According to PBEsol, the polar Pca2₁ phase of Hf0.5Zr0.5O2 with 6.25 cat.% Mn and compensating vacancies on 3.12% of O sites (zero stress, one Hf15Zr15Mn2O62 SQS supercell, best unconstrained minimum-energy path found for switching 32 f.u.) (remark: not checked against measurements) has a switching barrier Eb of 34.1 meV per formula unit.

According to PBEsol, polar o-Hf0.5Zr0.5O2 co-doped on the cation sublattice with Ca (6.25%) and W (6.25%) (stress-free, one Hf14Zr14Ca2W2O64 SQS, homogeneous ferroelectric reversal along the tetragonal-mediated path) (remark: not checked against measurements) has a switching barrier Eb of 35.3 meV per formula unit, an E_reversed − E_initial (dopants fixed in place) of -8.6 meV per formula unit and a ½ΔP on switching, c-axis component of 53.2 μC/cm².

According to r²SCAN, Pca2₁ HfO2 ((111)-oriented film under -2% epitaxial (biaxial) strain, coherent switching in which polar and spacer layers interchange) (remark: not checked against measurements) has a switching barrier Eb of 63.2 meV per formula unit and a ½ΔP on switching, c-axis component of 56.1 μC/cm².

At the r2SCAN+rVV10 level, polar orthorhombic (Pca2_1) ZrO2, Ga on 3.12% of cation sites, Sc on 3.12% of cation sites, compensating O vacancies on 1.56% of O sites (stress-free, one SQS (Zr30GaScO63), homogeneous switching, polar layers become spacers and spacers become polar) (remark: not checked against measurements) shows a switching barrier Eb of 36.0 meV per formula unit, an E_reversed − E_initial (dopants fixed in place) of 20.1 meV per formula unit and a ½ΔP on switching, c-axis component of 47.5 μC/cm².

According to r²SCAN, wurtzite Al0.67Sc0.33N with La on 8.33% of the cation sites ((0001) film at 0% biaxial strain, one quasi-random Al28Sc16La4N48 cell, uniform polarization reversal through the layered hexagonal structure) (remark: not checked against measurements) has a switching barrier Eb of 312.2 meV per formula unit, an E_reversed − E_initial (dopants fixed in place) of 10.6 meV per formula unit and a ½ΔP on switching, c-axis component of 104.8 μC/cm².

At the HSE06 on r2SCAN+rVV10 geometries level, polar orthorhombic (Pca2_1) HfO2, Al on 6.25% of cation sites, Y on 6.25% of cation sites, compensating O vacancies on 3.12% of O sites (stress-free, one SQS (Hf28Al2Y2O62), homogeneous switching, polar layers become spacers and spacers become polar) (remark: not checked against measurements; the polar phase is strongly distorted) shows a switching barrier Eb of 33.4 meV per formula unit.

According to LDA, polar orthorhombic (Pca21) Hf0.5Zr0.5O2 with Al on 6.25% of the cation sites and compensating vacancies on 1.56% of the O sites ((001) film at 0% biaxial strain, one quasi-random Hf15Zr15Al2O63 cell, uniform polarization reversal with oxygen crossing the cation planes, through Pbcm) (remark: not checked against measurements) has a switching barrier Eb of 139.8 meV per formula unit, an E_reversed − E_initial (dopants fixed in place) of 11.7 meV per formula unit and a ½ΔP on switching, c-axis component of 71.0 μC/cm².

At the LDA level, Ge-substituted wurtzite Al0.75Sc0.25N (cation-site fraction 12.5%) with compensating cation vacancies (cation-site fraction 4.17%) (zero stress, one Al28Sc12Ge6N48 SQS supercell, coherent switching path through the planar layered-hexagonal structure) (remark: not checked against measurements) shows a switching barrier Eb of 113.3 meV per formula unit, an E_reversed − E_initial (dopants fixed in place) of 8.0 meV per formula unit and a ½ΔP on switching, c-axis component of 113.1 μC/cm².